Simulation summary

Task: estimate the r2SCAN+U result for CuZn₂Ta₂O₈ (space group #15).
Answer: E_hull 33 meV atom⁻¹, crystal density 7.80 g/cc and formation energy per atom including spin-orbit coupling -2.356 eV/atom

Task: estimate the HSE06 result for Na₂UCl₆ (space group #136).
Answer: calculated minimum direct energy gap 3.20 eV